Within r2SCAN+D3(BJ), CF-type Al2CaO4 (remark: without LO-TO splitting) is found to have a maximum zone-center phonon frequency (no LO-TO splitting) of 802 cm⁻¹.
Ga3WHf2 [R-3m] was studied in PBEsol (remark: without LO-TO splitting), where its maximum zone-center phonon frequency (no LO-TO splitting) equals 325 cm⁻¹.